Calculated properties

With rev-vdW-DF2, we obtain for the reaction Ru(chd)(CO)* → Ru(chd)* + CO* on Al/Ru-terminated RuAl(110) (chd: 1,3-cyclohexadiene) (remark: this method missed its lab check) an E_a from the adsorbed reactant of 0.38 eV.
With r2SCAN+rVV10//rev-vdW-DF2, we obtain for the elementary step CH3CH* → CH3* + CH* over Mo/Si-terminated MoSi2(110) (tetragonal phase) (remark: the same calculation in rev-vdW-DF2 missed its lab check) an E_a from the adsorbed reactant of 0.92 eV.
With optB88-vdW//rev-vdW-DF2, we obtain for AlH(CH3)2* → Al(CH3)2* + H* on Al/Ni-terminated NiAl(110) with 1.2 iPr-amd per nm² (1.64 nm² cell, iPr-amd: N,N'-diisopropylacetamidinate) (remark: the same calculation in rev-vdW-DF2 missed its lab check on clean surfaces' barriers) an E_a from the adsorbed reactant of 0.09 eV, a reverse activation barrier from the separately adsorbed products of 0.22 eV and an E_a,app (from the gas-phase reactant) of -1.67 eV.
Calculations on the dissociation of adsorbed PF3 into adsorbed PF2 and F on Rh(100) with rev-vdW-DF2 (remark: this method missed its lab check) yield an E_a from the adsorbed reactant of 0.91 eV and an E_a,app (from the gas-phase reactant) of -0.93 eV.
Calculations on the reaction AlH3(N(CH3)3)* → AlH2(N(CH3)3)* + H* on Ru(0001) precovered with 3.1 Me-amd per nm² (1.59 nm² cell, Me-amd: N,N'-dimethylacetamidinate) with RPBE//rev-vdW-DF2 (remark: the reactant is unbound in this method, so this means little) yield an E_a from the adsorbed reactant of 0.18 eV.
Calculations on the reaction Si2H6* → 2 SiH3* on Co/Si-terminated CoSi(100) precovered with 13.7 Si per nm² (1.17 nm² cell) with optB88-vdW//rev-vdW-DF2 (remark: the same calculation in rev-vdW-DF2 missed its lab check on clean surfaces' barriers) yield an E_a from the adsorbed reactant of 1.05 eV, a reverse activation barrier from the separately adsorbed products of 2.35 eV and an E_a,app (from the gas-phase reactant) of 0.57 eV.
Calculations on Mo(NH3)(PF3)4* → Mo(NH2)(PF3)4* + H* on the Mo/N-terminated β-Mo2N(001) surface with optB88-vdW//rev-vdW-DF2 (remark: the same calculation in rev-vdW-DF2 missed its lab check) yield an E_a from the adsorbed reactant of 0.72 eV.
With r2SCAN+rVV10//rev-vdW-DF2, we obtain for CH2C* → CHC* + H* on Al/Cu-terminated θ-CuAl2(101) (remark: the same calculation in rev-vdW-DF2 missed its lab check; the surface itself rearranges) an E_a from the adsorbed reactant of 1.19 eV.
Calculations on the dissociation of adsorbed Al(C2H5)3 into adsorbed Al(C2H5)2 and C2H5 on the Al/Ir-terminated IrAl(110) surface already bearing 3.9 C2H5 per nm² (1.02 nm² cell) with RPBE//rev-vdW-DF2 (remark: an adsorbed state may be short-lived; it may split as it lands; the reactant is unbound in this method, so this means little) yield an E_a from the adsorbed reactant of 0.32 eV.
Calculations on the dissociation of adsorbed Mo(CH2CHCH2)4 into adsorbed Mo(CH2CHCH2)3(CH2CHCH) and H on NH-precovered Mo(110) (9.1 NH per nm²) (1.75 nm² cell) with RPBE//rev-vdW-DF2 (remark: the layer rearranges into a higher form than its reference, and a lower one may exist; the layer has a lower arrangement that the search missed; a lower path may have been missed; the reactant is unbound in this method, so this means little) yield an E_a from the adsorbed reactant of 0.99 eV.
With r2SCAN+rVV10//rev-vdW-DF2, we obtain for the surface step Ir(acac)(CO)2* → Ir(acac)(CO)* + CO* on H-precovered Ir(211) (5.5 H/nm²) (1.82 nm² cell, acac: acetylacetonate) (remark: the same calculation in rev-vdW-DF2 missed its lab check on clean surfaces' barriers; an adsorbed state may be short-lived) an E_a from the adsorbed reactant of 0.00 eV.
Calculations on dissociation of adsorbed CHCHNH into CHCHN* and H* on Al-terminated Ni2Al3(10-11) with optB88-vdW//rev-vdW-DF2 (remark: the same calculation in rev-vdW-DF2 missed its lab check) yield an E_a from the adsorbed reactant of 1.72 eV.
Calculations on the reaction SiH3CH3* → CH3* + SiH3* on Ru/Si-terminated CsCl-type RuSi(110) precovered with 13.4 O per nm² (0.97 nm² cell) with r2SCAN+rVV10//rev-vdW-DF2 (remark: the same calculation in rev-vdW-DF2 missed its lab check on clean surfaces' barriers; the surface itself rearranges; the layer rearranges into a lower form than its reference; it may split as it lands; the layer has a lower arrangement that the search missed; counts from the reactant's rearranged layer; the top may be too high, as its layer is in a higher form than the reactant's; may include a further rebuilding of the surface) yield an E_a from the adsorbed reactant of 3.90 eV.
With RPBE//rev-vdW-DF2, we obtain for the reaction Ni(tmeda)Cl2* → NiCl2* + tmeda* on Ni/Si-terminated NiSi(010) (axes b < a < c) (tmeda: tetramethylethylenediamine) (remark: the surface itself rearranges; may be bound too weakly, as this method favours another spin; it probably has a faster way to split; may include a sideways shift of the top layer, which this method favours; further bonds break past the saddle) an E_a from the adsorbed reactant of 0.13 eV.
With RPBE//rev-vdW-DF2, we obtain for SiHCl3(ads) → SiCl3(ads) + H(ads) on CoSi2(111) (Si termination, Si precoverage 16.1 nm⁻²) (1.12 nm² cell) (remark: the reactant is unbound in this method, so this means little) an E_a from the adsorbed reactant of 0.84 eV.
With r2SCAN+rVV10//rev-vdW-DF2, we obtain for SiH2I2* dissociation to SiHI2* + H* on the Si-terminated (011) surface of MnP-type RhSi, axes ordered b < a < c, with a precoverage of 12.6 Si per nm² (1.58 nm² cell) (remark: the same calculation in rev-vdW-DF2 missed its lab check on clean surfaces' barriers; the search may have missed a lower arrangement of the layer) an E_a from the adsorbed reactant of 0.32 eV, a reverse activation barrier from the separately adsorbed products of 1.30 eV and an E_a,app (from the gas-phase reactant) of -0.34 eV.